gaseous Ru(CO)2, name: dicarbonylruthenium
functional: B2GP-PLYP-D3(BJ)//ωB97X-D3(BJ)
remark: not checked against measurements
vertical ionisation energy (VIE): 7.89 eV
AIE: 7.82 eV
EA_ad: 1.38 eV
anion vertical detachment energy: 2.25 eV

P at the coincidence interface of Cu(111) with Si-terminated 3C-SiC(111), one solute atom per 0.72 nm², matched at 13:9 surface cells, rotated by 13.9°, SiC strained by -1.4% and -1.4%
functional: RPBE
remark: the same calculation in r2SCAN missed its lab check; an idealized interface, with no sites tried inside the SiC; the conductor would break within itself first
solute-induced change in the work of separation per solute atom in the Rice-Wang model, solute on the Cu side after fracture (negative = embrittling): 0.04 eV